Calculations on Ni4CuAl3 (space group Im-3m) with GGA-PBE yield a density ρ of 6.62 g/cm^3, a decomposition energy (negative if stable) of 23 meV atom⁻¹, a cohesive energy of 4.61 eV per atom and a density of states at the Fermi level of 0.56 per eV per atom.
With r²SCAN, we obtain for orthorhombic GdRu2B2 (space group Fddd, no. 70) a density ρ of 8.78 g/cm^3, a decomposition energy (negative if stable) of -52 meV atom⁻¹, a cohesive energy of 6.39 eV per atom and a density of states at the Fermi level of 0.31 per eV per atom.
With r²SCAN, we obtain for SrCoRhSi2 (space group I-4m2) a density ρ of 5.87 g/cm^3, a cohesive energy of 4.96 eV per atom and a density of states at the Fermi level of 0.30 per eV per atom.
Calculations on orthorhombic ScCoBe (space group Cmcm, no. 63) with r²SCAN yield a density ρ of 4.78 g/cm^3, a cohesive energy of 4.42 eV per atom and a density of states at the Fermi level of 0.58 per eV per atom.
Calculations on tetragonal MnPdGa4 (space group P4/nbm, no. 125) with r²SCAN yield a density ρ of 7.41 g/cm^3, a decomposition energy (negative if stable) of 115 meV atom⁻¹, a cohesive energy of 3.32 eV per atom and a density of states at the Fermi level of 0.36 per eV per atom.
Calculations on monoclinic Sr3CoO4 (space group C2/c, no. 15) with r²SCAN+U yield a density ρ of 5.11 g/cm^3 and a decomposition energy (negative if stable) of 47 meV atom⁻¹.
Calculations on TlAgCdS2 (space group I-4m2) with r²SCAN yield a density ρ of 6.73 g/cm^3 and a cohesive energy of 2.80 eV per atom.
With r²SCAN, we obtain for hexagonal Na2AgI4 (space group P6_3/mmc, no. 194) a density ρ of 4.26 g/cm^3, a decomposition energy (negative if stable) of 87 meV atom⁻¹, a cohesive energy of 2.29 eV per atom and a density of states at the Fermi level of 0.26 per eV per atom.